r2SCAN on HSE06 geometries predicts that Cl on O's site next to F on O's site in monoclinic ZrO2 (space group P21/c) (charge +1, spin 1/2, on the O site with 3 Zr at a mean 2.09 Å and the O site with 3 Zr at a mean 2.09 Å, about C1 symmetry) has a total net spin on chlorine atoms of 0.02 electrons, a total net spin on fluorine atoms of 0.03 electrons, a total net spin on oxygen atoms of 0.24 electrons and a total net spin on zirconium atoms of 0.70 electrons. r2SCAN on HSE06 geometries gives a lithium–chlorine defect pair (Li_{Ga}–Cl_{O}) in monoclinic Ga2O3 (charge +1, spin 1, on the Ga site with 4 O at a mean 1.84 Å and the O site with 3 Ga at a mean 1.91 Å, about Cs symmetry) a total net spin on chlorine atoms of 0.03 electrons, a total net spin on gallium atoms of -0.04 electrons, a total net spin on lithium atoms of -0.01 electrons and a total net spin on oxygen atoms of 2.03 electrons.